According to transition-state theory on r²SCAN+rVV10 (no better than guessing on published processes), the initial uptake of bis(cyclopentadienyl)dihydridomolybdenum after the inhibitor acetylacetone (enol) (100 Pa; a full layer wherever it stays) on bare TiN(100) against amorphous SiO2 terminated by 4.1 OH per nm² (precursor at 10 Pa) (remark: this method missed its lab check on sticking probabilities; first steps on ideal surfaces, not a film's selectivity; one patch of a glass that a learned potential made; the limits are for a further step that takes 1 s or no time; the slab has a lower form; this approach missed its lab check on selectivity; uptake on SiO2 may be too high; uptake on TiN(100) may be too low) has a lower bound on log₁₀(r_TiN(100)/r_SiO2) at 150 °C of -60.1, a lower bound on log₁₀(r_TiN(100)/r_SiO2) at 250 °C of -44.8, an upper bound on log10(r_TiN(100)/r_SiO2) at 150 °C of -52.6 and an upper bound on log10(r_TiN(100)/r_SiO2) at 250 °C of -42.6.